Computed values

Within PBEsol+DMFT, Cu3Au-type TiIr3 is found to have a largest screened d-shell local moment in the paramagnetic phase of 0.046 Bohr magnetons, a highest instantaneous on-site magnetic moment of the d electrons of 1.565 Bohr magnetons and a mass enhancement factor of 1.015. Within r2SCAN meta-GGA, tetragonal TiZnSb (P4/nmm, No. 129) is found to have a ρ0λ along c of 14.63 10⁻¹⁶ Ω m².